Simulation summary

Task: estimate the AM05 result for monoclinic LuYLi₆As₄ (C2/m) (remark: doubtful: it includes the strain energy of another functional's geometry).
Answer: mixing energy relative to Li₃YAs₂ and Li₃LuAs₂ in the P3̄m1 structure 0.836 meV/atom